Relaxed structures from a DFT study of C on N's site in a stack of amorphous HfO2 between TiN(001) electrodes

They can include metastable forms and reference structures, such as a clean host or a free molecule. Learned potentials proposed many of the starting structures, and made any amorphous part.

A periodic cell (CHf53N64O106Ti65), relaxed in r2SCAN:
289
Lattice="10.79 0 0 0 10.79 0 -0.3902 -0.1193 27.2244" pbc="T T T"
Ti 2.405 0.709 0.044
Ti 5.701 5.712 0.027
N 1.151 6.93 0.031
Ti 3.244 7.333 0.048
N 9.429 8.639 -0.002
N 0.326 0.305 0.06
N 4.482 1.151 0.052
Ti 6.539 1.669 0.067
N 8.63 1.981 0.067
Ti 10.697 2.3 0.088
Ti 8.165 4.06 0.062
Ti 1.623 4.917 0.053
N 7.777 6.142 0.051
Ti 9.854 6.549 0.083
Ti 7.322 8.13 0.064
Ti 0.754 9.031 0.101
Ti 4.874 9.872 0.076
Ti 9.074 10.765 0.111
N 2.402 0.728 2.132
Ti 4.477 1.141 2.128
N 6.546 1.57 2.136
N 10.704 2.385 2.125
Ti 2.003 2.791 2.096
N 4.059 3.223 2.089
Ti 6.124 3.628 2.083
N 8.202 4.055 2.128
Ti 10.294 4.471 2.089
N 1.576 4.87 2.109
Ti 3.627 5.299 2.088
N 5.711 5.71 2.093
Ti 7.785 6.133 2.143
N 9.866 6.539 2.142
Ti 1.155 6.938 2.142
N 3.231 7.365 2.113
Ti 5.313 7.789 2.13
N 7.373 8.206 2.121
Ti 9.446 8.605 2.081
Ti 2.819 9.443 2.057
N 4.884 9.862 2.139
Ti 6.947 10.299 2.073
Ti 0.327 0.322 2.162
Ti 8.626 1.981 2.153
N 0.742 9.027 2.155
N 9.041 10.698 2.15
N 4.47 1.149 4.248
Ti 10.695 2.386 4.22
N 1.983 2.804 4.226
Ti 4.057 3.225 4.213
N 6.129 3.636 4.215
Ti 8.203 4.048 4.225
N 10.286 4.463 4.226
Ti 1.585 4.876 4.205
N 3.641 5.293 4.223
Ti 5.704 5.707 4.218
N 7.796 6.125 4.237
N 1.156 6.953 4.229
Ti 3.225 7.382 4.228
N 5.308 7.786 4.22
Ti 7.389 8.213 4.241
N 9.455 8.616 4.245
Ti 0.74 9.04 4.245
N 2.817 9.448 4.238
Ti 4.887 9.86 4.242
N 6.962 10.277 4.24
N 0.324 0.317 4.268
Ti 2.401 0.718 4.265
Ti 6.549 1.553 4.252
N 8.623 1.973 4.251
Ti 9.874 6.545 4.255
Ti 9.037 10.684 4.275
N 4.047 3.218 6.331
Ti 6.13 3.625 6.331
N 8.213 4.041 6.336
Ti 10.305 4.46 6.338
N 5.722 5.711 6.306
Ti 7.805 6.117 6.342
Ti 1.138 6.954 6.312
N 3.234 7.372 6.316
Ti 5.332 7.798 6.307
N 7.397 8.198 6.344
Ti 0.32 0.335 6.376
N 2.386 0.748 6.367
Ti 4.456 1.168 6.388
N 6.548 1.55 6.352
Ti 8.618 1.975 6.351
N 10.688 2.39 6.382
Ti 1.957 2.804 6.35
N 1.569 4.881 6.367
Ti 3.648 5.272 6.37
N 9.877 6.534 6.357
Ti 9.472 8.611 6.39
N 0.739 9.038 6.353
Ti 2.811 9.464 6.417
N 4.89 9.869 6.354
Ti 6.964 10.259 6.387
N 9.038 10.688 6.392
Ti 3.237 7.348 8.29
Ti 2.329 0.785 8.428
Ti 6.554 1.566 8.413
Ti 4.064 3.286 8.406
C 6.129 3.621 8.427
Ti 8.186 3.98 8.402
N 10.309 4.465 8.429
Ti 5.725 5.701 8.367
Ti 9.967 6.507 8.428
N 1.173 6.97 8.42
N 5.313 7.808 8.401
Ti 7.397 8.211 8.4
Ti 0.724 9.001 8.401
Ti 4.943 9.81 8.401
N 4.439 1.165 8.549
N 8.589 1.956 8.524
Ti -0.12 2.449 8.534
N 1.941 2.821 8.451
Ti 1.534 4.883 8.508
N 3.642 5.334 8.532
N 7.818 6.108 8.481
N 2.834 9.419 8.543
Ti 9.032 10.694 8.47
N 0.319 0.336 8.565
N 9.495 8.604 8.559
N 6.964 10.223 8.57
O 5.736 5.784 10.434
O 10.397 2.289 10.512
O 8.237 4.054 10.467
O 7.644 8.134 10.481
O 0.758 9.224 10.523
O 2.442 0.578 10.627
O 6.54 1.275 10.589
O 4.03 3.341 10.629
O 1.678 5.188 10.578
Hf 7.697 5.97 10.629
O 9.843 6.486 10.592
O 4.797 10.046 10.642
Hf 4.45 1.42 10.709
Hf 3.779 5.341 10.727
Hf 2.843 9.256 10.666
O 9.01 10.637 10.694
O 3.42 7.385 11.135
Hf 0.308 0.575 11.207
Hf 8.322 2.216 11.234
Hf 9.724 8.491 11.165
Hf 6.78 9.874 11.26
Hf 0.544 5.578 12.172
O 5.71 8.464 12.536
O 8.335 9.002 12.642
O 7.224 3.034 12.736
O 7.65 6.118 12.686
O 1.283 1.367 12.799
O 4.174 1.622 12.782
O 9.584 1.557 12.805
O 4.22 5.411 12.814
O 10.497 7.403 12.775
O 2.633 9.271 12.827
O -0.108 9.917 12.798
O 6.971 0.251 12.954
O 10.007 4.319 12.976
O 1.88 3.996 13.063
Hf 3.976 7.487 13.271
O 1.871 6.598 13.528
Hf 2.788 0.429 13.745
Hf 3.788 3.591 13.689
Hf 7.19 7.773 13.812
Hf 8.96 10.653 13.806
Hf 7.785 4.47 13.865
Hf 0.388 2.852 13.962
Hf 0.828 8.46 14.131
O 5.471 7.169 14.685
O 4.426 10.281 14.729
Hf 6.096 0.722 14.774
O 2.448 2.189 14.838
O 7.375 9.399 15.018
O 5.006 2.35 15.139
O 6.256 4.698 15.087
O 8.042 1.179 15.164
O 2.939 7.89 15.176
O 1.747 10.145 15.177
O 9.933 9.571 15.31
O 8.954 3.864 15.38
O 0.581 4.62 15.44
O 8.173 6.545 15.368
O -0.091 1.535 15.494
O 3.442 4.519 15.48
Hf 2.044 5.976 15.606
O 0.29 7.158 15.793
Hf 9.746 5.509 16.408
Hf 6.207 6.199 16.389
Hf 3.758 9.403 16.452
Hf 3.542 2.609 16.606
Hf 0.406 10.622 16.65
O 6.204 -0.036 16.737
Hf 9.03 2.285 16.651
Hf 8.017 9.615 16.939
O 3.289 0.662 17.077
O 4.793 7.755 17.123
O 9.333 0.411 17.41
O 7.36 2.411 17.676
O 10.195 3.629 17.705
O 7.68 5.261 17.702
O 2.103 6.366 17.679
O 1.978 9.289 17.714
O 5.018 5.192 17.807
O 7.26 7.869 17.85
O 4.938 2.513 18.042
O 2.37 3.595 17.989
O 10.131 9.096 17.987
O 1.02 1.091 18.125
O 10.057 6.404 18.275
Hf 0.799 7.739 18.528
O 4.49 9.875 18.487
Hf 5.954 0.822 18.675
Hf 6.398 3.849 18.689
O 7.568 10.406 18.855
Hf 3.291 5.225 18.95
Hf 2.677 0.105 19.057
Hf 0.684 2.88 19.122
Hf 5.387 8.093 19.055
Hf 8.315 6.515 19.409
Hf 9.523 10.381 19.596
O 9.742 1.597 19.794
O 3.799 7.045 19.935
O 6.828 2.118 20.079
O 6.383 6.627 20.092
O 0.708 10.04 20.108
O 4.437 1.005 20.196
O 4.697 4.217 20.23
O 7.626 4.541 20.237
O 8.651 8.478 20.194
O 1.958 1.635 20.423
O 2.068 4.363 20.407
O 1.152 7.087 20.394
O 10.345 3.821 20.554
O 5.956 9.338 20.614
O 3.057 9.643 20.763
Hf 8.537 2.804 20.87
O 9.367 6.251 21.199
Hf 3.436 2.846 21.488
Hf 0.446 5.358 21.509
Hf 5.749 5.37 21.682
Hf 1.507 -0.018 21.838
Hf 2.788 7.64 21.769
Hf 7.656 9.064 21.846
Hf 4.718 10.441 21.813
O 9.064 10.62 21.791
O 3.295 0.96 22.558
O 6.655 7.239 22.646
O 4.975 3.505 22.7
O 4.168 6.171 22.663
O 8.419 2.369 22.78
O 1.717 6.237 22.831
O 4.271 8.669 22.783
O 2.217 3.546 22.95
O 1.709 9.115 22.922
O 7.092 4.78 23.013
O 6.44 10.38 22.958
O 0.54 1.211 23.05
O 10.078 4.804 23.118
Hf 8.548 6.199 23.068
O 8.995 8.206 23.107
Hf 9.436 0.991 23.594
Hf 2.957 5.233 24.305
Hf 5.173 7.556 24.304
Hf 5.937 3.594 24.606
Hf 1.726 2.386 24.669
O 5.125 5.556 24.986
O 3.085 7.256 24.988
Hf 2.326 9.275 24.969
O 8.567 10.519 24.959
O 6.116 1.615 25.07
O 10.353 2.302 25.061
O 3.612 3.307 25.095
Hf 9.845 4.316 25.108
O 9.256 6.388 25.058
O 6.943 8.28 25.12
Hf 9.211 8.473 25.121
O 4.546 9.542 25.129
Hf 6.398 10.448 25.069
O 2.13 0.504 25.165
O 7.862 3.891 25.242
O 1.196 4.561 25.152
O 0.342 8.932 25.217
N 1.608 2.637 27.068
N 5.73 3.559 27.058
N 2.435 9.294 27.135
Ti 3.68 3.091 27.208
N 9.904 4.334 27.21
N 3.244 5.181 27.174
N 4.922 7.654 27.197
N 6.568 10.208 27.182
